Calculated properties

Task: estimate the r²SCAN result for CuPt2Rh in R-3m.
Answer: minimum Pt–Cu interatomic distance 2.64 Å and shortest Rh–Rh distance 2.72 Å

Task: estimate the r²SCAN result for TaRhPt2 in P4/mmm.
Answer: reflectivity (450 nm) 58 %, reflectivity (550 nm) 61 %, reflectivity (633 nm) 58 % and reflectivity (650 nm) 57 %